r²SCAN + spin-orbit coupling run on GeAsSe (space group No. 12) (remark: The undoped crystal's own electrons and holes change the coefficient by 10 μV/K or more up to 10¹⁸ per cm³ at 600 K and up to 10¹⁹ at 900 K, and the second set's often at heavier doping and lower temperature too. Those values, of which some even have their sign reversed, hang on the gap, and on giving electrons and holes the same relaxation time. r2SCAN usually makes a gap too narrow. HSE06 gives these bands a gap of 1.06 eV) finished: largest principal value of the undoped σ/τ tensor at 600 K = 0.047 ×10¹⁸ per Ω m s, largest principal value of the undoped σ/τ tensor at 900 K = 0.72 ×10¹⁸ per Ω m s, relaxation-time-normalized conductivity at 600 K (undoped, second-highest principal value) = 0.018 ×10¹⁸ per Ω m s, relaxation-time-normalized conductivity at 900 K (undoped, second-highest principal value) = 0.28 ×10¹⁸ per Ω m s, electrical conductivity divided by relaxation time (undoped, third-best conducting axis, 600 K) = 0.0062 ×10¹⁸ per Ω m s, electrical conductivity divided by relaxation time (undoped, third-best conducting axis, 900 K) = 0.087 ×10¹⁸ per Ω m s